At the PBEsol level, cubic As4Ge3 [Fd-3m] (remark: doubtful: it includes the strain energy of another functional's geometry) shows a ΔH_f of 0.2 eV atom⁻¹.
According to HSE06@PBE, monoclinic ordered Na0.25Rb0.75H [C2] has a theoretical band gap of 3.8 eV.
According to r2SCAN, monoclinic ordered Sn0.125Si0.875 [Cm] (+3% uniaxial strain along [100]) has a largest Sn–ligand distance in the first coordination shell of 2.580 Å and a mean transverse strain ε_trans of -0.645 %.
At the PBEsol level, inverse perovskite CInTi3 shows a length of lattice vector a of 4.198 Å, a crystallographic density D_x of 6.070 g cm⁻³ and a ⟨d_NN⟩ of 2.273 Å. Experiment gives it a = 4.199 Å (perovskite).
At the PBE level, trigonal CdS3Zn2 [P3m1] (-1.2% biaxial strain in the (0001) plane) shows a length of lattice vector a of 3.905 Å, a unit-cell parameter c of 9.863 Å, a crystallographic density D_x of 4.327 g cm⁻³, a ⟨d_NN⟩ of 2.379 Å, a minimum first-shell distance around S of 2.342 Å and a largest S–ligand distance in the first coordination shell of 2.547 Å.
At the r2SCAN level, orthorhombic LiNO2 [Imm2] shows a theoretical direct band gap of 2.639 eV.
According to PBE, rhombohedral ordered Ga0.5Al0.5As0.5Sb0.5 [R3m] (+1.6% biaxial strain in the (0001) plane, other dimensions held) has a strain-induced change in total energy of 5.054 meV per atom and an average in-plane stress (tensile positive) of 1.885 GPa.
According to PBE, orthorhombic ordered PtSi0.5Ge0.5 [Pmc21] has a cell volume per atom of 16 Å³ per atom.
According to PBE, wurtzite BeTe [P63mc] (+0.75% biaxial strain in the (0001) plane) has a cell volume per atom of 23 Å³ per atom.
At the PBE level, orthorhombic C5NNb8 [Cmmm] (-1.5% biaxial strain in the (010) plane, other dimensions held) shows a density of states within about 0.4 eV of the Fermi energy of 0.410 states/eV per atom.
At the LDA level, trigonal Ge2Se3Sn [P3m1] shows an elastic modulus C33 of 58.26 GPa, an elastic modulus C44 of 42.97 GPa, a Poisson's ratio (Hill) of 0.237, an aggregate compressional wave velocity V_P of 3.945 km s⁻¹, a S-wave velocity of the polycrystalline material of 2.316 km s⁻¹ and a Debye temperature from elastic wave velocities of 269.4 K.
At the PBEsol level, cubic ordered In0.5Ga0.5 [Pm-3m] shows a density of states within about 0.2 eV of the Fermi energy of 0.408 states/eV per atom, a mean Fermi velocity ⟨v_F⟩ of 14.41 10⁵ m/s, an elastic modulus C11 of 45.78 GPa, an elastic modulus C12 of 51.16 GPa and an elastic modulus C44 of 9.11 GPa.